Simulation summary

Q: What does r2SCAN give for monoclinic Ni$_2$RhPt$_6$ (space group C2/m, No. 12)?
A: The η$_Q$(Rh) is 0.01.

Q: What does r2SCAN give for the 193Ir Mössbauer spectrum of IrPt4Cu3 (space group I4/mmm)?
A: The quadrupole splitting ΔE$_Q$ of Ir is -0.31 mm/s, the zz component of the Ir electric-field-gradient tensor in its principal axis system is -2.01 ×10²¹ V/m² and the η$_Q$(Ir) is 0.00.

Q: What does r2SCAN give for 197Au Mössbauer spectroscopy of rhombohedral Ca$_3$Pt$_7$Au$_2$ (space group R-3m, No. 166)?
A: The quadrupole splitting ΔE$_Q$ of Au is -2.86 mm/s, the zz component of the Au electric-field-gradient tensor in its principal axis system is -27.0 ×10²¹ V/m² and the η$_Q$(Au) is 0.00.

Q: What does r2SCAN+SOC give for rhombohedral Mg$_2$Al$_3$MoS$_8$ (space group R-3m, No. 166)?
A: The orbital moment per Mo atom (M ∥ c) is -0.035 μ_B and the m$_{orb}$(Mo) for M ∥ a is -0.036 μ_B.

Q: What does r2SCAN give for La2IrInC (space group P4/mmm)?
A: The magnitude of the Ir quadrupole coupling constant is 1364 MHz and the highest pure quadrupole resonance frequency of iridium is 682 MHz.

Task: estimate the r2SCAN+rVV10 result for orthorhombic RbAuPo (space group Pmma, No. 51).
Answer: zz component of the Au electric-field-gradient tensor in its principal axis system -36.2 ×10²¹ V/m² and η$_Q$(Au) 0.66

Task: estimate the HSE06 result for monoclinic Ba$_5$V$_5$O$_{14}$ (space group C2/m, No. 12).
Answer: calculated smallest valence-to-conduction band separation at the same k-point 1.04 eV

Task: estimate the r2SCAN result for rhombohedral Au$_2$SiBi (space group R-3m, No. 166).
Answer: zz component of the Au electric-field-gradient tensor in its principal axis system 3.24 ×10²¹ V/m², η$_Q$(Au) 0.00, magnitude of the Au quadrupole coupling constant 42.9 MHz and highest pure quadrupole resonance frequency of gold 21.5 MHz